Simulation summary

TaGa2Al (I4/mmm)
functional: hybrid DFT (HSE06)
bulk modulus K: 141 GPa